We ran DFT-PBEsol on Zn₂HgTe₃ in I4̄m2 and found that its softest optical mode frequency at q = 0 (negative if unstable) is 29.55 cm⁻¹.
When a (311)-oriented surface of antifluorite Mg₂Si (11.4 Å film) is calculated with HSE12s, the CBM depth below vacuum is 3.5 eV.
We ran DFT-HSE06 on the (110) surface of Y2ZnIn in Fm-3m (7.7 Å film) and found that its work function φ is 3.7 eV.
We ran MACE-MPA-0 (machine-learned potential) on the (100) surface of TaPd2Au6 in C2/m (11.7 Å film) and found that its surface formation energy is 0.9 J/m2.
When Ag at the Hg position (Ag_Hg) in ZnHgCdS₃ in P2₁ (1 in 6) is calculated with MACE-MPA-0 (machine-learned potential), the substitutional energy is 0.3 eV.
When InRh₂Mn in P4/mmm (under -1% of biaxial strain in the (001) plane) is calculated with SOGGA11, the electronic DOS in a window of about ±0.4 eV centered on the Fermi energy is 0.646 states/eV per atom, the spin polarization near the Fermi level is 62.50 % and the highest spin moment of any atom is 3.412 μ_B.
When PdSr₂O₄ in Pbam is calculated with DFT-PBEsol, the calculated minimum direct band gap is 0.731 eV.
We ran DFT-HSE06 on B substituting for C in Tl3CO3F in P63/m (1 in 4) (remark: doubtful: the k-mesh, or the interpolation on it, may be too coarse) and found that its calculated widest DOS gap near the Fermi level EF is 2.109 eV, its total magnetic moment per cell is 0.500 μ_B and its highest spin moment of any atom is 0.138 μ_B.
We ran DFT (LDA) on Ga at the Sn position (Ga_Sn) in chalcopyrite SnCdAs₂ (1 in 8) (remark: doubtful: it includes the strain energy of another functional's geometry) and found that its substitutional energy is 0.0 eV.
When a neutral Cu vacancy in Ti5CuAl4 in P4/mmm (40-atom cell) is calculated with DFT-r2SCAN, the electronic DOS in a window of about ±0.4 eV centered on the Fermi energy is 0.853 states/eV per atom.
We ran PET-OMat-S (machine-learned potential) on AlZn₂Y₄Mg in R3̄m and found that its single-crystal elastic constant C44 is 24.12 GPa, its Poisson's ratio from the Hill-averaged bulk and shear moduli is 0.262, its polycrystalline longitudinal sound velocity is 4.420 km s⁻¹, its transverse elastic wave velocity in the polycrystal is 2.510 km s⁻¹ and its θD from elastic constants is 287.2 K.
When a rubidium atom occupying a potassium lattice site in K<sub>2</sub>LiNiF<sub>6</sub> in #225 (1 of 6 replaced) is calculated with DFT-PBEsol, the substitutional energy is 0.2 eV.
When AlGa₃P₂Sb₂ in R3m is calculated with DFT-r2SCAN, the unit cell dimension a is 4.106 Å and the cell length c is 40.38 Å.
When a (101)-oriented surface of CrW₄V₅ in P4/mmm (11.8 Å film) is calculated with DFT-PBEsol, the electronic DOS in a window of about ±0.2 eV centered on the Fermi energy is 0.917 states/eV per atom.
We ran sX-LDA on a (110)-oriented surface of FeFr₃F₆ in Fm3̄m (6.8 Å film) and found that its CBM depth below vacuum is 1.7 eV.
When W at the Ta position (W_Ta) in Ta₂Ba₃O₈ in R3̄m (1 in 4) is calculated with DFT-r2SCAN, the calculated widest DOS gap near the Fermi level EF is 4.797 eV and the calculated highest occupied to lowest unoccupied eigenvalue gap is 0.000 eV.
We ran vdW-DF-cx on Hf5Si3 in P-31m and found that its electronic DOS in a window of about ±0.4 eV centered on the Fermi energy is 0.491 states/eV per atom.
When a (001)-oriented surface of RuP₃ in P1̄ (10.9 Å film) is calculated with DFT-HSE06 (remark: doubtful), the work function φ is 5.2 eV.
When Li at the Si position (Li_Si) (site 1 of 3) in 6H-SiC (1 in 24) is calculated with GAM (remark: doubtful), the substitutional energy is 5.2 eV.
When Ga at the Au position (Ga_Au) in ZnCu₂Au in I4/mmm (1 in 8) is calculated with DFT-PBEsol, the substitutional energy is 0.1 eV.
We ran DFT-r2SCAN on Hg at the In position (Hg_In) in zinc blende InAs (1 in 16) (remark: doubtful) and found that its substitutional energy is 1.5 eV.
When As at the Ga position (As_Ga) in Ga₂S₂Te in I4₁md (1 in 12) is calculated with vdW-DF2 (remark: doubtful: it includes the strain energy of another functional's geometry), the substitutional energy is 2.4 eV.
We ran DFT-r2SCAN on Cd at the Al position (Cd_Al) (site 2 of 3) in Al₄Pt₃MnY₂ in C222 (1 in 12) and found that its unit cell dimension a is 5.853 Å, its unit-cell parameter b is 5.847 Å, its cell length c is 10.86 Å, its mean dopant-site bond length (CN = 4) is 2.697 Å and its relative change in mean atomic volume is 1.106 %.
When the (110) surface of Sr2Sn2Bi in Cmmm (8.7 Å film) is calculated with DFT-HSE06, the electronic DOS in a window of about ±0.2 eV centered on the Fermi energy is 0.473 states/eV per atom.